Simulation summary

Crystal; Symmetry; Functional; Net magnetic moment [μB/atom]; measured
Al2GeSb2; P-42_1m; r²SCAN+rVV10; 0.00; -
ZnSbCl7; R3m; r²SCAN+rVV10; 0.00; -
HNi3Sc; Pm-3m; r²SCAN; 0.00; -
O4Pb3Ti; Pm; r²SCAN+U+rVV10; 0.00; -
CoHfO6Sn; P-1; r²SCAN+U+rVV10; 0.00; -
W3CrFe6Ge2; P3m1; r²SCAN; 1.34; -
BaCrMoTe4; Pnma; r²SCAN; 0.00; -
OZn; Cmmm; r²SCAN; 0.00; "OZn (P63mc): saturation moment per atom = 0.0045 μB (298 K, defect-induced magnetism, 480 nm thick film, maximum versus thickness; bulk is diamagnetic, SQUID magnetometry)"